Calculations on Ta2Te in P4/nmm with HSE06+D3(BJ) (remark: without LO-TO splitting) yield an ω_max(Γ) of 197 cm⁻¹.
With HSE06, we obtain for MgSn4Se5 in C2/m (constrained to the MgPb4Se5 lattice) a mean nearest-neighbour distance of 2.841 Å and an average Sn-site bond length (6 nearest neighbors) of 3.074 Å.
With HSE06, we obtain for NaAu in Fm-3m a computed min. direct gap of 2.063 eV.
With PBEsol, we obtain for CuSnSb2 in Cmmm a density of electronic states g(E) within roughly 0.2 eV on either side of the Fermi level of 0.492 states/eV per atom.
With OFR2, we obtain for TlGeSbBr6 in P312 a computed E_gap of 1.94 eV.
Calculations on GeSi7 in Cm (under biaxial strain of -2.4% in the (001) plane, other dimensions fixed) with PET-OMAD-S (machine-learned potential) yield an E_strain of 15.35 meV atom⁻¹ and an average of the two in-plane principal stresses (tension taken as positive) of -5.323 GPa.
With PBE0, we obtain for CaBeZn2O4 in I-42m a C33 of 91.92 GPa, a C44 of 86.77 GPa, a Voigt-Reuss-Hill Poisson ratio ν_VRH of 0.334, a longitudinal sound speed in the polycrystalline material of 5.921 km s⁻¹, a speed of sound (shear waves, polycrystal) of 2.955 km s⁻¹ and a θD from elastic constants of 444.6 K.
With PET-OMAD-S+D3(BJ) (machine-learned potential), we obtain for Cs2SeI4 in I4/mmm (-1.5% biaxial strain in the (001) plane) a volume per atom of 43.6 Å³ per atom.
Calculations on BeCd3Te3Se in R3m with PBEsol yield a bulk modulus of 48 GPa.
Calculations on Au2AgZn in R-3m with PBEsol yield a theoretical density of 14.52 g/cm³, a mean nearest-neighbour distance of 2.740 Å, a cell length a of 2.894 Å, a lattice constant c of 26.82 Å and an average Zn-site bond length (12 nearest neighbors) of 2.791 Å.
Calculations on Cu2TiF6 in P-31m with r2SCAN (remark: doubtful) yield a lowest Γ-point phonon frequency excluding acoustic modes (imaginary reported as negative) of 55.31 cm⁻¹.
Calculations on Zr2GaN in R-3m with HSE06 yield a volume per atom of 16.0 Å³ per atom.
With PBEsol, we obtain for Sr2PtZnN in P4/mmm a bulk resistivity at room temperature of 15.6 μΩ-cm.
Calculations on Au3Zn in I4/mmm with LDA (VWN) yield a computed E_gap of 0.00 eV.
With PBEsol, we obtain for YNi3Cu2 in P6/mmm ((0001)-plane biaxial strain: -0.75%) a lowest Γ-point phonon frequency excluding acoustic modes (imaginary reported as negative) of 63.31 cm⁻¹.
With PBEsol, we obtain for Y2AgAuTe in P-6m2 (at 3 GPa) a cell length a of 4.499 Å, a lattice constant c of 7.022 Å, a theoretical density of 8.233 g/cm³, a mean nearest-neighbour distance of 2.911 Å, a shortest Te–neighbor distance in the first coordination shell of 3.181 Å and a distance from tellurium to the furthest atom in its first coordination sphere of 3.511 Å.
With PBEsol, we obtain for AlSbO3 in R3m (remark: doubtful: two programs disagree under PBEsol) a κl,avg (300 K) of 7.859 W/m·K, a lattice thermal conductivity perpendicular to the c axis at 300 K of 8.246 W/m·K, a lattice thermal conductivity κL along c at 300 K of 7.085 W/m·K and a κl,avg (300 K, no isotope scattering) of 7.888 W/m·K.
Calculations on PbCdSTe in P3m1 with PET-OMAD-S (machine-learned potential) (remark: doubtful: the cell is unstable against strain in DFT) yield a C11 of 51.03 GPa, a C12 of 25.13 GPa, a C13 of 18.47 GPa, a C33 of 49.34 GPa and a C44 of -14.65 GPa.
Calculations on Ta3MoSnP3 in Amm2 with PET-OMAD-S (machine-learned potential) yield a bulk modulus of 177 GPa.
Calculations on Mo2CSi in Pmn21 with vdW-DF3-opt2 yield a volume per atom of 12.8 Å³ per atom.
Calculations on Mg6AlGa in P4/mmm (constrained to the Mg6AlSn lattice) with HSE06 yield a density of electronic states g(E) within roughly 0.2 eV on either side of the Fermi level of 0.362 states/eV per atom.
Calculations on Au2B in Pnnm with AM05 yield a density of electronic states g(E) within roughly 0.4 eV on either side of the Fermi level of 0.329 states/eV per atom.
Calculations on IrGe in Pnma with PBEsol yield a density of electronic states g(E) within roughly 0.2 eV on either side of the Fermi level of 0.576 states/eV per atom, a Hill-averaged shear modulus GH of 65.30 GPa, a Hill-averaged Young's modulus of 176.0 GPa, a Voigt-Reuss-Hill Poisson ratio ν_VRH of 0.348, a longitudinal sound speed in the polycrystalline material of 4.433 km s⁻¹ and a speed of sound (shear waves, polycrystal) of 2.143 km s⁻¹.
Calculations on Cu2ZnSnS4 in I-4 ((001)-plane biaxial strain: +1.2%) with PBEsol+D3(BJ) yield a computed E_gap of 0.23 eV.
With PET-OMat-S (machine-learned potential), we obtain for NbMo5W2 in P-4m2 a speed of sound (shear waves, polycrystal) of 2.791 km s⁻¹ and a θD from elastic constants of 366.1 K.
With rev-vdW-DF2, we obtain for Ti3Ru5 in P-6m2 a density of electronic states g(E) within roughly 0.2 eV on either side of the Fermi level of 1.332 states/eV per atom.
With DSH, we obtain for MgCd2Zn3O6 in P3m1 a computed min. direct gap of 2.284 eV.
Calculations on Mn2Fe2HfZrSi4 in C222 ([010], [001] shear strain component = +3.6%) with PBEsol yield a density of electronic states g(E) within roughly 0.2 eV on either side of the Fermi level of 0.607 states/eV per atom, a spin polarization near EF of -32.03 %, a highest spin magnetic moment among all atomic sites of 1.912 Bohr magnetons, an E_strain of 5.328 meV atom⁻¹ and a τ of 3.552 GPa.
Calculations on TiCu2 in P4/nmm with PET-MAD-S 1.6 (machine-learned potential) yield a volume per atom of 13.3 Å³ per atom.
With PBEsol, we obtain for MgCdHg2Te4 in Cm (remark: without LO-TO splitting) an ω_max(Γ) of 247 cm⁻¹.
Calculations on Ti5Al in Cmmm with HSE06 yield a computed E_gap of 0.00 eV.
With r2SCAN, we obtain for TiVTa6 in P4/mmm a theoretical density of 14.15 g/cm³, a mean nearest-neighbour distance of 2.809 Å, a cell length a of 4.599 Å, a lattice constant c of 6.570 Å and an average Ta-site bond length (8 nearest neighbors) of 2.826 Å.